Task: estimate the HSE06 on r2SCAN geometries result for an O atom (bonded to 1 Ga and 2 Zn; 3.29 Å from the defect) at an O vacancy holding two H (charge 0; as two H on metals; the missing O was bonded to 1 Ga and 2 Zn; nearest metals Zn at 1.7 Å, Ga at 2.2 Å, Zn at 2.6 Å, Zn at 3.3 Å and Ga at 3.7 Å) in underdense amorphous InGaZnO4 of density 5.53 g/cm³ (remark: such values missed their lab check; a learned potential made the glass; includes a lasting rearrangement of the glass).
Answer: ¹⁷O quadrupole coupling constant (C_Q) 5.97 MHz